Calculated properties

We ran transition-state theory on HSE06-D3(BJ)//r²SCAN+rVV10 on the reaction O-H* + O-Sb(OEt)2* → (O)2Sb(OEt)* + EtOH (later ligand exchange; following O-H* + Sb(OEt)3 → O-Sb(OEt)2* + EtOH; the grafted Sb is bonded to one O of the surface) on OH-covered a-SiO2 with 4.1 OH nm⁻² (surface cell area 1.45 nm²) (remark: r2SCAN+rVV10 missed its lab check on barriers; one patch of a glass that a learned potential made; the products lie above the transition state) and found that its log10 of the rate coefficient for crossing the barrier, in s⁻¹, at 100 °C is 3.6, its log10 of the rate coefficient for crossing the barrier, in s⁻¹, at 200 °C is 5.5, its log10 of the rate coefficient for crossing the barrier, in s⁻¹, at 300 °C is 6.8 and its log10 of the rate coefficient for crossing the barrier, in s⁻¹, at 400 °C is 7.6.